ScZr2N3 (space group C2/m), spin-orbit: if heavy
functional: r2SCAN
phonon-limited resistivity at 300 K along the best direction in r2SCAN, with any correction for spin-orbit coupling: 15.85 μΩ cm
ratio of the highest to the lowest resistivity by direction in r2SCAN, with any correction for spin-orbit coupling: 1.17
phonon-limited resistivity at 77 K by Ziman's formula: 1.19 μΩ cm
rise of the phonon-limited resistivity with temperature at 300 K in r2SCAN, with any correction for spin-orbit coupling: 0.454 % per K
Drude lifetime of the electrons at 300 K in r2SCAN, with any correction for spin-orbit coupling: 7.0 fs
plasma energy in r2SCAN, with any correction for spin-orbit coupling: 6.41 eV

LaGa2 (space group P6/mmm), spin-orbit: if heavy
functional: r2SCAN
phonon-limited resistivity at 300 K along the best direction in r2SCAN, with any correction for spin-orbit coupling: 44.17 μΩ cm
ratio of the highest to the lowest resistivity by direction in r2SCAN, with any correction for spin-orbit coupling: 2.08
phonon-limited resistivity at 77 K by Ziman's formula: 11.31 μΩ cm
rise of the phonon-limited resistivity with temperature at 300 K in r2SCAN, with any correction for spin-orbit coupling: 0.344 % per K
Drude lifetime of the electrons at 300 K in r2SCAN, with any correction for spin-orbit coupling: 6.2 fs
plasma energy in r2SCAN, with any correction for spin-orbit coupling: 3.84 eV

Sc3NbPd12 (space group Im-3m), spin-orbit: if heavy
functional: r2SCAN
phonon-limited resistivity at 300 K along the best direction in r2SCAN, with any correction for spin-orbit coupling: 11.39 μΩ cm
ratio of the highest to the lowest resistivity by direction in r2SCAN, with any correction for spin-orbit coupling: 1.00
phonon-limited resistivity at 77 K by Ziman's formula in r2SCAN, with any correction for spin-orbit coupling: 1.61 μΩ cm
rise of the phonon-limited resistivity with temperature at 300 K: 0.367 % per K
Drude lifetime of the electrons at 300 K in r2SCAN, with any correction for spin-orbit coupling: 47.2 fs
plasma energy in r2SCAN, with any correction for spin-orbit coupling: 3.02 eV

VCoB3 (space group Cmcm)
functional: r2SCAN
phonon-limited resistivity at 300 K along the best direction in r2SCAN, with any correction for spin-orbit coupling: 12.82 μΩ cm

MgCu2 (space group Fd-3m)
functional: r2SCAN
phonon-limited resistivity at 300 K along the best direction in r2SCAN, with any correction for spin-orbit coupling: 4.67 μΩ cm

SmPdGa (space group Pnma)
functional: r2SCAN
phonon-limited resistivity at 300 K along the best direction in r2SCAN, with any correction for spin-orbit coupling: 50.56 μΩ cm

Sc5CCl8 (space group C2/m)
functional: r2SCAN
phonon-limited resistivity at 300 K along the best direction in r2SCAN, with any correction for spin-orbit coupling: 34.27 μΩ cm

rock-salt YAs (space group Fm-3m)
functional: r2SCAN
phonon-limited resistivity at 300 K along the best direction in r2SCAN, with any correction for spin-orbit coupling: 35.57 μΩ cm